Computed values

Q: What does DFT-PBEsol give for CdZnO2 in P3m1 (remark: without LO-TO splitting)?
A: The highest zone-center phonon is 535 cm-1.

Task: estimate the optB88-vdW result for a two-dimensional crystal of ZrSSe (in-plane strain: +1%, biaxial).
Answer: electron effective mass 0.48 m_e

Q: What does PBE+D3(BJ) give for InGaPSb in P3m1, no. 156 (under biaxial strain of -2.4% in the (0001) plane) (remark: doubtful: the gap is so narrow that the bands may be crossed or inverted)?
A: The calculated smallest direct gap is 0.037 eV.

Task: estimate the DFT-PBE result for Ta3VO10 in Pm (remark: doubtful: it includes the strain energy of another functional's geometry).
Answer: formation energy -2.58 eV/atom

Task: estimate the DFT-PBEsol result for PbCdSSe in Pmm2, no. 25 (remark: doubtful).
Answer: hole mass (harmonic mean over directions) 0.703 m_e

Task: estimate the SevenNet-0 (machine-learned potential) result for tetragonal WO3 in P4/ncc, no. 130.
Answer: energy relative to the P-421m structure -0.03 meV/atom

In experiments on MgGeO3 (phase not stated), the formation enthalpy is -1208.3 kJ/mol (298 K).
Task: estimate the MACE-MPA-0 (machine-learned potential) result for MgGeO3 in Cm.
Answer: formation energy -2.09 eV/atom

Q: What does r2SCAN+rVV10 give for TiMo2VTe8 in Pm, no. 6 (under biaxial strain of -3.6% in the (001) plane)?
A: The density of states within about 0.4 eV of the Fermi level is 0.488 states/eV per atom.